Simulation summary

Ti2Se3 (R-3c) by PET-OMat-S (machine-learned potential) => lowest optical phonon frequency at Γ (imaginary shown as negative) 88.49 cm-1
KNaCd2Bi2 (P4mm) by GGA-PBEsol => lowest optical phonon frequency at Γ (imaginary shown as negative) 21.64 cm-1